Calculated properties

Crystal & Space group & Functional & Mixing enthalpy with respect to Cm In5GaAs2Sb4 and Cm In5GaP2Sb4 [meV per atom] \\
\hline
monoclinic In5GaAsPSb4 & Cm & r²SCAN+D3(BJ) & 0.007 \\